DFT results

formula, space group, theory, result
monoclinic Bi2O6S, C2/c, r2SCAN, per-axis rms displacement of Bi atoms from equilibrium at 298 K 0.088 Å; per-axis rms displacement of S atoms from equilibrium at 298 K 0.080 Å; per-axis rms displacement of O atoms from equilibrium at 298 K 0.111 Å
trigonal magnesium mercury sulfide (MgHgS2), P3m1, r2SCAN, per-axis rms displacement of Mg atoms from equilibrium at 298 K 0.123 Å; per-axis rms displacement of Hg atoms from equilibrium at 298 K 0.171 Å; per-axis rms displacement of S atoms from equilibrium at 298 K 0.124 Å
hexagonal iridium boride (Ir5B4), P63/mmc, r2SCAN, per-axis rms displacement of Ir atoms from equilibrium at 298 K 0.058 Å; per-axis rms displacement of B atoms from equilibrium at 298 K 0.093 Å
tetragonal scandium nickel arsenide (ScNi4As2), P42/mnm, r2SCAN, per-axis rms displacement of Sc atoms from equilibrium at 298 K 0.084 Å; per-axis rms displacement of Ni atoms from equilibrium at 298 K 0.079 Å; per-axis rms displacement of As atoms from equilibrium at 298 K 0.072 Å
cubic magnesium manganese oxide (Mg6MnO8), Fm-3m, r2SCAN+U, per-axis rms displacement of Mg atoms from equilibrium at 298 K 0.065 Å; per-axis rms displacement of Mn atoms from equilibrium at 298 K 0.050 Å; per-axis rms displacement of O atoms from equilibrium at 298 K 0.063 Å
Ag2MgSiS4, I-4, r2SCAN, per-axis rms displacement of Ag atoms from equilibrium at 298 K 0.176 Å; per-axis rms displacement of Mg atoms from equilibrium at 298 K 0.125 Å; per-axis rms displacement of Si atoms from equilibrium at 298 K 0.100 Å; per-axis rms displacement of S atoms from equilibrium at 298 K 0.121 Å
orthorhombic cobalt aluminum silicide (Co6Al5Si), Cmmm, r2SCAN, per-axis rms displacement of Co atoms from equilibrium at 298 K 0.059 Å; per-axis rms displacement of Al atoms from equilibrium at 298 K 0.061 Å; per-axis rms displacement of Si atoms from equilibrium at 298 K 0.063 Å
karrooite (Ti2MgO5), Cmcm, r2SCAN, per-axis rms displacement of Mg atoms from equilibrium at 298 K 0.071 Å; per-axis rms displacement of Ti atoms from equilibrium at 298 K 0.063 Å; per-axis rms displacement of O atoms from equilibrium at 298 K 0.078 Å
monoclinic Ge2SiAs3, C2/m, r2SCAN+rVV10, per-axis rms displacement of Ge atoms from equilibrium at 298 K 0.104 Å; per-axis rms displacement of Si atoms from equilibrium at 298 K 0.102 Å; per-axis rms displacement of As atoms from equilibrium at 298 K 0.106 Å
monoclinic cesium sodium vanadium fluoride (Cs2NaVF6), C2/m, r2SCAN+U, per-axis rms displacement of Cs atoms from equilibrium at 298 K 0.128 Å; per-axis rms displacement of Na atoms from equilibrium at 298 K 0.115 Å; per-axis rms displacement of V atoms from equilibrium at 298 K 0.095 Å; per-axis rms displacement of F atoms from equilibrium at 298 K 0.133 Å
rhombohedral gadolinium molybdenum oxide (Gd6MoO12), R-3, r2SCAN, per-axis rms displacement of Gd atoms from equilibrium at 298 K 0.069 Å; per-axis rms displacement of Mo atoms from equilibrium at 298 K 0.060 Å; per-axis rms displacement of O atoms from equilibrium at 298 K 0.082 Å
KCu3S2, C2/m, r2SCAN, per-axis rms displacement of K atoms from equilibrium at 298 K 0.135 Å; per-axis rms displacement of Cu atoms from equilibrium at 298 K 0.144 Å; per-axis rms displacement of S atoms from equilibrium at 298 K 0.114 Å
ThCu2, P6/mmm, r2SCAN, per-axis rms displacement of Th atoms from equilibrium at 298 K 0.091 Å; per-axis rms displacement of Cu atoms from equilibrium at 298 K 0.103 Å
KH4F5, I41/a, r2SCAN, per-axis rms displacement of K atoms from equilibrium at 298 K 0.177 Å; per-axis rms displacement of H atoms from equilibrium at 298 K 0.217 Å; per-axis rms displacement of F atoms from equilibrium at 298 K 0.213 Å
rhombohedral CuGeO3, R-3, r2SCAN, per-axis rms displacement of Cu atoms from equilibrium at 298 K 0.089 Å; per-axis rms displacement of Ge atoms from equilibrium at 298 K 0.083 Å; per-axis rms displacement of O atoms from equilibrium at 298 K 0.109 Å
orthorhombic NiSO4, Pmn21, r2SCAN+U, per-axis rms displacement of Ni atoms from equilibrium at 298 K 0.076 Å; per-axis rms displacement of S atoms from equilibrium at 298 K 0.065 Å; per-axis rms displacement of O atoms from equilibrium at 298 K 0.085 Å